harmonic transition-state theory on optB88-vdW//rev-vdW-DF2 run on reaction Al(CH3CH(CH2)CH3)(EtCp)* → Al(CH3CH(CH2)CH3)* + (EtCp)* on Al/Co-terminated CoAl(110) (remark: the same calculation in rev-vdW-DF2 missed its lab check on barriers; the program warned about an electronic state) finished: log10(k_1/s⁻¹), forward step, T = 200 °C = 8.5, log10(k_1/s⁻¹), forward step, T = 300 °C = 9.3, log10(k_1/s⁻¹), forward step, T = 400 °C = 9.9
RPBE run on single Mo atom adsorbed on Al(111) (remark: the same calculation in r2SCAN+rVV10 missed its lab check on barriers; a lower route may have been missed; a lower site may have been missed; functionals disagree on its spin) finished: surface migration energy by the hopping mechanism, easiest direction = 0.224 eV, exchange diffusion barrier with a surface atom = 0.136 eV
LAK on r²SCAN geometries run on amorphous ternary oxide containing indium and zinc in a mole ratio of 1 to 3, O atom (bonded to 1 In and 3 Zn; 3.20 Å from the defect) at an O vacancy holding two H (charge 0; as two H on metals; the missing O was bonded to 3 In and 1 Zn; nearest metals In at 2.1 Å, Zn at 2.1 Å, In at 2.2 Å, In at 2.6 Å and Zn at 2.9 Å) (remark: such values missed their lab check; a learned potential made the glass) finished: C_Q(¹⁷O) = 2.19 MHz
r²SCAN molecular dynamics run on α-quartz SiO2(0001) with 9.7 geminal silanols per nm², recoil ejection of O from the surface, kick along the outward normal to the O atom, which has 2 O-Si bonds to the surface and lies 1.51 Å below the highest atom, 1.44 nm² cell at 0 K (remark: not checked against measurements; from the kinematics of one elastic head-on hit from behind, so not a sputtering threshold) finished: incident He ion energy E_i at which T_max reaches the recoil threshold = 19.7 eV, incident Ne ion energy E_i at which T_max reaches the recoil threshold = 12.8 eV, incident Ar ion energy E_i at which T_max reaches the recoil threshold = 15.4 eV, incident Kr ion energy E_i at which T_max reaches the recoil threshold = 23.4 eV, incident Xe ion energy E_i at which T_max reaches the recoil threshold = 32.5 eV, lowest primary electron energy able to impart the threshold recoil = 84.8 keV
r²SCAN + SOC + Boltzmann transport with a constant relaxation time run on β-NbPd3, structure optimized with r2SCAN, axes chosen so that b > a > c (remark: the same calculation in r2SCAN missed its lab check on Hall coefficients for a constant mean free path; a component's sign depends on the scattering that is assumed; so anisotropic that a polycrystal's value can lie far from the mean) finished: 295 K ordinary Hall coeff. (low field, B along a, − for electrons, + for holes) = 9.64 ×10⁻¹⁰ m³/C, ordinary Hall effect (OHE) coefficient in a weak b-axis magnetic field at 295 K (negative for electrons) = 2.64 ×10⁻¹⁰ m³/C, initial slope dρ_H/dB of the ordinary Hall resistivity at 295 K for B ∥ c (negative if electron-like) = 6.61 ×10⁻¹⁰ m³/C, ordinary R_H at 295 K (low-field limit, directional average, negative if electron-like) = 6.30 ×10⁻¹⁰ m³/C
DFT (r2SCAN) run on non-crystalline InGaZnO4 formed by cooling at 3 kelvin per picosecond, Zn atom (bonded to 4 O at 1.91 to 2.14 Å), quenched, defect-free, sample ID 7 (remark: such values missed their lab check; a learned potential made the glass) finished: ⁶⁷Zn quadrupolar coupling constant C_Q = -20.0 MHz, electric field gradient asymmetry parameter = 0.71
HSE06-D3//r²SCAN+rVV10 run on H2 adsorbate on hydroxylated rutile SnO2(110) with surface densities of 4.7 nm⁻² terminal OH and 4.7 nm⁻² bridging OH, adsorbed as the whole molecule, 0.78 per square nanometre (remark: not checked against measurements; depends on the slab's thickness) finished: adsorption energy, negative when adsorption is favourable = -0.09 eV
PBEsol on r²SCAN+rVV10 geometries run on free-standing ZrO2 slab (parent phase: polar orthorhombic Pca21, orientation: (101), cation layers: 8), polar axis: c, in-plane lattice: relaxed, areas: as cut, surfaces: bare, face labels: by as-cut polarization (remark: not checked against measurements) finished: energy of the uncleaved crystal above the bulk monoclinic phase (space group P21/c) = 52.3 meV per cation
ωB97M-V//ωB97X-D3(BJ) run on gaseous Ru(CO)4(thf), name: tetracarbonyl(tetrahydrofuran)ruthenium (remark: not checked against measurements) finished: first vertical ionization energy = 7.51 eV, adiabatic IP = 6.48 eV, EA (vertical) = 0.03 eV, EA_ad (anion is a loosely bound fragment complex) = 1.34 eV, vertical detachment energy of the anion (weakly bound fragments) = 2.51 eV
RPBE//rev-vdW-DF2 run on RuCp2 adsorbed on Al-terminated RuAl(100) precovered with 5.0 C2H5 per nm², supercell area of 1.61 nm² (remark: the same calculation in rev-vdW-DF2 missed its lab check on clean surfaces) finished: surface binding energy of the adsorbate, E_b (negative if bound) = 0.26 eV, change in adsorption energy relative to the clean surface (positive = weaker binding) = 0.12 eV
transition-state theory on HSE06-D3(BJ)//r²SCAN+rVV10 run on amorphous WO3, OH coverage 4.1 nm⁻² (native WOx model), reaction O-H* + Ru(tmm)(CO)3 → O-Ru(CO)3(tmm·H)* (Ru(tmm)(CO)3 = tricarbonyl(trimethylenemethane)ruthenium) at a full inhibitor layer of (dimethylamino)trimethylsilane (bound by SiMe3(NMe2) + H* → SiC3H9* + C2H7N; 2.7 per nm²), 1.46 nm² supercell, gas pressure 10 Pa (remark: not checked against measurements; a higher saddle may lie on the way; one patch of a glass that a learned potential made; with estimated vibrations) finished: Arrhenius parameter E_a for the rate constant from the adsorbed state at 250 °C = 3.11 eV, log10 of the forward rate constant from the adsorbed state (s⁻¹) at 250 °C = -16.9, decadic logarithm of the reverse reaction rate constant, k in s⁻¹, at 250 °C = 12.2, log10(r_fwd / s⁻¹) per site at 250 °C, reverse reaction neglected = -26.5
PBE0-D3(BJ)//ωB97X-D3(BJ) run on gaseous BCl3(py), name: trichloro(pyridine)boron (remark: not checked against measurements) finished: first vertical ionization energy = 9.62 eV, adiabatic IP = 9.24 eV, EA (vertical) = 1.00 eV, adiabatic electron affinity (EA_a) = 1.42 eV, VDE of the anion = 1.67 eV
DFT (PBEsol) run on Nb,N-codoped polar orthorhombic ZrO2 (Pca2₁) with Nb on 6.25% of cation sites and N on 3.12% of anion sites, fully relaxed, single Zr30Nb2O62N2 SQS (remark: not checked against measurements) finished: calculated electronic band gap (counting any defect levels) = 3.11 eV
ωB97M-V//r²SCAN+rVV10 run on amorphous Al2O3 with 7.2 OH per nm², reaction C2H3O2* + H* → AcOH at a full inhibitor layer of acetic acid (bound by AcOH + OH* → C2H3O2* + H2O; 5.4 per nm²), 1.11 nm² cell (remark: r2SCAN+rVV10 missed its lab check on layers' densities and losses; one patch of a glass that a learned potential made; the slab has a lower form) finished: energy change of reaction, with the products still adsorbed = 1.34 eV
DD-r²SCAN run on diamond cubic Si (Fd-3m), Mn on Si's site, net spin 2 μB at charge +1 and 3 μB at charge 0 (remark: may be a broken-symmetry spin state) finished: (+1/0) level relative to the valence band maximum = 0.27 eV, (+1/0) level's depth below the conduction band minimum = 0.88 eV; vs measured: Si (Fd-3m): defect level above the valence band 0.34 eV (for Mn, donor 0/+, substitutional), defect level below the conduction band 0.43 eV (for Mn, donor)
ωB97M-V//ωB97X-D3(BJ) run on gas-phase dissociation MoCp2Br → MoCp2 + Br (remark: not checked against measurements) finished: ΔE_diss(0 K) = 2.87 eV